Simulation summary

| crystal | symmetry | method | remark | magnetic moment [μB per atom] |
|---|---|---|---|---|
| triclinic lithium nickel titanium oxide Li₂Ni₂TiO₅ | P1̄, no. 2 | r2SCAN+U | the magnetic order is undecided | 0.20 |
| cubic Hg₃Te₂Br₂ | I2₁3, no. 199 | r2SCAN+rVV10 | - | 0.00 |
| rhombohedral iridium sulfide Ir₂S₃ | R3̄c, no. 167 | r2SCAN meta-GGA | - | 0.00 |
| orthorhombic lead tin sulfide PbSnS₂ | Pmc2₁, no. 26 | rev-vdW-DF2 | - | 0.00 |
| trigonal lithium yttrium telluride LiYTe₂ | P3̄m1, no. 164 | r2SCAN meta-GGA | - | 0.00 |
| orthorhombic SrCdGeSe₄ | Ama2, no. 40 | r2SCAN+rVV10 | - | 0.00 |
| cubic Pd-Be-Zn compound PdBe₄Zn | F4̄3m, no. 216 | r2SCAN meta-GGA | - | 0.00 |
| LiMgAg2 | Fm-3m | r2SCAN meta-GGA | - | 0.00 |